Cu₂SeSnTe₂ (Imm2)
functional: r2SCAN+rVV10
bulk modulus: 58 GPa

lutetium aluminum oxide (Lu₃AlO₆) (R3̄)
functional: r2SCAN with the gap of HSE06, with independent particles
film's extinction coefficient k at 365 nm: 0.00
film's refractive index n at 365 nm: 1.97